r²SCAN predicts that an atomically thin sheet of MoSSe (bilayer, 0° twist, Se at the hollow site) has a calculated VBM–CBM gap of 0.94 eV.

PBEsol gives SnGe3Se4 (Cm) a formation energy of -0.29 eV per atom.

r²SCAN predicts that ordered ZnS0.75Se0.25 (Cm, #8) has an a-axis length of 12.80 Å, a lattice parameter b of 3.858 Å, a c-axis length of 6.680 Å, a D_calc of 4.465 g cm⁻³, an average nearest-neighbor distance of 2.343 Å and a lattice angle β of the conventional cell of 100.0 °.

PBEsol gives ordered Ta0.5Nb0.5O2F (Pmmm, #47) (3/3 superlattice) a D_calc of 5.159 g cm⁻³, an average nearest-neighbor distance of 1.954 Å, an a-axis length of 4.068 Å, a lattice parameter b of 5.452 Å, a c-axis length of 16.37 Å and a mean bond length at the Ta site for 6-fold coordination of 1.966 Å.